DFT results

TiSi2-type Al$_2$Ru, (0 1 0) surface, terminated by Al over Ru, from the bulk band edges; HSE; ionization potential: 4.46 eV
Sb$_2$Te$_3$ [C2/m, monoclinic], (2 0 $\bar{1}$) surface, terminated by Te over Sb, from the bulk band edges; HSE; ionization potential: 4.67 eV
Nb$_2$NiSr$_3$O$_9$ [P$\bar{3}$m1, trigonal], (10$\bar{1}$1) surface, terminated by a half-occupied layer of NiO$_2$ over SrO, from the bulk band edges; r²SCAN+U; ionization potential: 5.67 eV
NiBa$_2$F$_6$ [I4/mmm, tetragonal], (0 0 1) surface, terminated by a half-occupied layer of Ba over F, from the bulk band edges; r²SCAN+U; ionization potential: 5.86 eV
Au2InAlTe4 [I-4], (102) surface, ending in Te over Au2InAlTe3, from the bulk band edges; r²SCAN+rVV10; ionization potential: 4.97 eV
Al$_7$BN$_8$ [Cm, monoclinic], (0 1 0) surface, terminated by Al$_3$BN$_4$ over N, from the bulk band edges; r²SCAN; ionization potential: 6.24 eV
BaC$_2$O$_4$ [P$\bar{1}$, triclinic], (1 0 0) surface, terminated by Ba over 2 O, from the bulk band edges; r²SCAN; ionization potential: 5.70 eV
V$_2$Ba$_3$O$_3$S$_4$ [P6$_3$, hexagonal], (10$\bar{1}$1) surface, terminated by BaS over S, from the bulk band edges; r²SCAN; ionization potential: 3.82 eV
Ca2ZrSnO6 [R3], (11-20) surface, ending in O over O and O, from the bulk band edges; r²SCAN; ionization potential: 6.76 eV
Cr$_2$GaKO$_8$ [C2/m, monoclinic], (1 1 $\bar{2}$) surface, terminated by O over O and 2 O, from the bulk band edges; HSE; ionization potential: 8.92 eV
MoLaO$_4$ [Cmcm, orthorhombic], (1 1 0) surface, terminated by 2 O over Mo, from the bulk band edges; r²SCAN+U; ionization potential: 5.22 eV
Bi$_6$TeO$_{12}$ [R$\bar{3}$, rhombohedral], (14$\bar{5}$0) surface, terminated by 2 Bi (out of Bi$_6$TeO$_4$) over 2 O, 2 O, Bi$_4$TeO$_4$ (out of Bi$_6$TeO$_4$) and 2 O, from the bulk band edges; HSE; ionization potential: 5.63 eV